First-principles data

r²SCAN predicts that AlSb3O6 (Cmc21) has a calculated band gap of 3.5 eV.
HSE gives LiZr2(AsO4)3 (R-3c) a calculated band gap of 5.9 eV.
r2SCANh predicts that Ge8Si15CS48 (P1) has a formation energy of -0.5 eV/atom.
r²SCAN gives a (111) slab of AcAl12 (I4/mmm) a surface energy σ of 0.9 J m-2.
r2SCAN+DMFT at 600 K with a fixed double counting, paramagnetic predicts that Heusler Co2FeSn (double counting: fixed, kelvin: 600) has a PM-state E_gap (DMFT) of 0.0 eV, a DMFT long-time local moment along one axis in the paramagnetic state, maximum over sites of 2.64 μ_B and a maximum instantaneous local moment along a single axis (DMFT) of 2.82 μ_B.
r²SCAN gives a (201) slab of HfSb (P213) a surface energy σ of 1.2 J m-2.
r²SCAN gives HfW2O8 (P213) a r2SCAN electronic dielectric constant of 3.31.
r²SCAN predicts that a (101) slab of Nb2RuB2 (P4/mnc) (remark: on (101), O next to Nb, H to Nb and Ru) has a r2SCAN activation energy for dissociation of adsorbed H2O of 0.40 eV, a r2SCAN final-state (FS) energy of H2O split into neighbouring adsorbates of -1.93 eV and a r2SCAN saddle-point energy for H2O dissociation of -0.592 eV.
G0W0@r2SCAN (with r2SCAN's spin-orbit coupling added) predicts that MgBeTe2 (I-42d) has a calculated minimum direct band gap (G0W0+SOC) of 3.28 eV and a lowest direct bandgap relative to the fundamental bandgap (one-shot GW with spin-orbit interaction) of 0.00 eV.
In the lab, MnV2O6 (C2/m) shows a formation enthalpy of -477.9 kcal/mol (298 K, calorimetry). r²SCAN gives brannerite-type manganese metavanadate a formation energy of -2.5 eV/atom.
GGA-PBEsol gives YMoN2 (Pnma) a bulk modulus of 239 GPa.
r²SCAN gives GdNi2Ga (Pmma) a bulk modulus of 103 GPa.
the study of a defect (r2SCAN, against HSE06's band edges) gives interstitial H in CuPt-ordered InGaP2 (R3m) a defect formation enthalpy at mid-gap E_F under the growth conditions most favourable to the defect of 1.65 eV.
r²SCAN gives Ta3Ag2N (P4132) a net magnetization of 0.0 μB per atom.
r²SCAN gives a (101) slab of Fe5Pt (Cmmm) an electron work function of 4.0 eV.
r2SCAN+U gives iron dititanate (FeTi2O5) (Cmcm) an energy to create one oxygen vacancy on a crystal facet of 4.90 eV.
r2SCAN+rVV10 gives zirconium monoboride (ZrB) (R-3m) a bulk modulus of 160 GPa.
r²SCAN gives La3MgAl2 (P4/mmm) a bulk modulus of 44 GPa.
the study of a defect (r2SCAN+rVV10, along one configuration coordinate) predicts that a Be_Al center in CaAl2Br8 (C2/m) has a defect Huang-Rhys factor S of 41.3 and a room-temperature spectral width of the acceptor emission of 0.625 eV.
the study of a defect (r2SCAN, against HSE06's band edges, with one trapped carrier's self-interaction removed) gives a Se_F center in Ca2LaAgF8 (I4/mmm) a defect formation enthalpy at mid-gap E_F under the growth conditions most favourable to the defect of 4.84 eV.
r2SCAN+D4 predicts that HoICl2 (C2/m) (remark: 4f moments left out) has a net magnetization of 0.0 μB per atom.
r2SCAN+rVV10 predicts that Ag2HgGeS4 (Pc) has an elastic shear modulus of 14 GPa and a Young's modulus of 38 GPa.
r²SCAN gives BaB2Se6 (C2/m) a net magnetization of 0.0 μB per atom.
r²SCAN predicts that a (131) slab of Y3Ge7 (Cmmm) has an electron work function of 3.9 eV.